Simulation summary

LaMnSb3 in Pbcm by r2SCAN+rVV10 → saturation magnetic polarisation Js 0.29 T, spin polarization at EF 8 %
Zr3IrPtAuZn3 in P-6 by r2SCAN → volume 17.5 Å3/atom
C18H20N2 in P2_1/c by r2SCAN+rVV10 → average atomic basin volume of carbon from Bader analysis 10.2 Å³, average atomic basin volume of hydrogen from Bader analysis 6.3 Å³, average atomic basin volume of nitrogen from Bader analysis 15.4 Å³
Zr6Pt7Ga16 in Fm-3m by r2SCAN → unscreened Drude plasma energy 2.80 eV, lowest plasmon energy 16.60 eV, opaque-surface solar absorptance α_sol 47 %, luminous transmittance T_lum for a 10 nm thin film 21 %, mean imaginary part of the interband dielectric function from 800 to 2500 nm 30
K2MnV4O12 in P21/c by r2SCAN+U → C44 24.6 GPa, C55 25.5 GPa, C66 25.0 GPa, C15 12.5 GPa, C25 0.7 GPa, C35 4.2 GPa
HfTiMn in Imma by r2SCAN → Im ε_inter at ħω = 3 eV 13, Im ε_inter at ħω = 5 eV 8.6
Co3Ta2S8 in Pbam by r2SCAN → EFG Vzz (Ta) -14.3 ×10²¹ V/m², quadrupole asymmetry parameter for tantalum 0.12, absolute value of the nuclear quadrupole coupling constant of tantalum 1095 MHz, highest nuclear quadrupole resonance frequency of tantalum 234 MHz
Zn(H2PO2)2 (zinc hypophosphite) in Pmma by r2SCAN+rVV10 → average atomic basin volume of zinc from Bader analysis 8.6 Å³, average atomic basin volume of hydrogen from Bader analysis 10.4 Å³, average atomic basin volume of phosphorus from Bader analysis 4.7 Å³, average atomic basin volume of oxygen from Bader analysis 15.4 Å³
Cr4GeC2S in P-6m2 by HSE06 → computed band gap Eg 0.00 eV
CrPaSb2O8 in Cmmm by r2SCAN+U → shortest Cr–O distance 2.04 Å, shortest Sb–O distance 2.08 Å, shortest Pa–O distance 2.17 Å
PbGeS3 in P2_1/c by r2SCAN+rVV10 → modulus of rigidity (G) 17.7 GPa, modulus of elasticity 43.6 GPa, Poisson coefficient 0.23, density ρ 5.02 g/cc, bulk modulus −V(∂P/∂V) 25.7 GPa, universal anisotropy index A^U 0.69; vs experiment: density 5.05 g/cm³ (monoclinic)
Cs8HBr4Cl3 in R-3m by r2SCAN+rVV10 → EFG Vzz (H) -0.006 ×10²¹ V/m², quadrupole asymmetry parameter for hydrogen 0.00, absolute value of the nuclear quadrupole coupling constant of hydrogen 0.0004 MHz, highest nuclear quadrupole resonance frequency of hydrogen 0.0003 MHz, EFG Vzz (Cl) -0.27 ×10²¹ V/m², quadrupole asymmetry parameter for chlorine 0.65
GaCr3TiSe8 in R3m by r2SCAN shifted to the HSE06 gap → computed E_onset − Eg 0.04 eV, photon energy at which the direct absorption coefficient reaches 10 μm⁻¹ 1.80 eV, direct absorption coefficient at 589 nm 18 per μm, ideal solar cell efficiency η (thickness L = 0.5 μm, direct absorption) 30.2 %
AgTa4S8 in P6_3/mmc by r2SCAN → average atomic basin volume of silver from Bader analysis 18.3 Å³, average atomic basin volume of tantalum from Bader analysis 12.8 Å³, average atomic basin volume of sulfur from Bader analysis 23.7 Å³
Zr2Ga in P6_3/mmc by r2SCAN → 400–700 nm absorption cross section per volume of a sphere in water in the small-particle limit 12 μm²/μm³, 700–1350 nm absorption cross section per volume of a sphere in water in the small-particle limit 5.7 μm²/μm³
C14H10CdN12S2 in P2_1/c by r2SCAN+rVV10 → pressure derivative of the band gap -30.6 meV/GPa, computed ∂Eg/∂(ln V) 0.42 eV, computed volume deformation potential of the minimum direct band gap 0.15 eV, bulk modulus −V(∂P/∂V) 13.7 GPa
AlTe in C2/m by r2SCAN+rVV10 shifted to the HSE06 gap → RI (long-wavelength limit) 2.73, high-frequency dielectric constant ε∞ 7.44, n at 589 nm 3.02, Δn(λ → ∞) 0.115, optical anisotropy Δn (589 nm) 0.148, photon energy at which the direct absorption coefficient reaches 1 μm⁻¹ 2.50 eV
SmZn3P3 in P6_3/mmc by r2SCAN → effective mass of electrons 0.47 mₑ
Sr10Co2Fe3Mo5O30 in P-1 by r2SCAN+U → electron effective mass at 13° from [111] 2.9 mₑ, electron effective mass at 20° from [1−10] 5.7 mₑ, electron m* at 20° relative to the a–b plane normal 17 mₑ
NbNi4Zn in F-43m by r2SCAN → Im ε_inter at ħω = 0.5 eV 154, Im ε_inter at ħω = 0.75 eV 67, Im ε_inter at ħω = 1 eV 51, Im ε_inter at ħω = 1.25 eV 47, Im ε_inter at ħω = 1.5 eV 33, Im ε_inter at ħω = 2 eV 19
Sr2Pd4SnAs3 in P-4m2 by r2SCAN → spectral extent of optical hyperbolicity 0.00 eV, mean imaginary part of the interband dielectric function from 800 to 2500 nm 30
Cs3GdO3 in C2/m by r2SCAN+rVV10 → avg. spin mag. moment per Gd (own + induced) 7 Bohr magnetons
P2O5 (diphosphorus pentoxide) in P4_12_12 by r2SCAN shifted to the HSE06 gap → photon energy at which the direct absorption coefficient reaches 1 μm⁻¹ 7.58 eV, computed E_onset − Eg 1.26 eV, photon energy at which the direct absorption coefficient reaches 10 μm⁻¹ 8.42 eV, direct absorption coefficient at 589 nm 0.00 per μm, ideal solar cell efficiency η (thickness L = 0.5 μm, direct absorption) 0.0 %
Th2Cu in I4/mcm by r2SCAN (remark: metallic, and in good metals electrons carry most of the heat) → Pugh's ratio B/G 2.46, longitudinal wave speed cL 3.18 km/s, transverse acoustic velocity 1.63 km/s, Debye sound velocity vD 1.83 km/s, Debye temp. 185 K, minimum lattice thermal conductivity κ_min 0.41 W/(m K)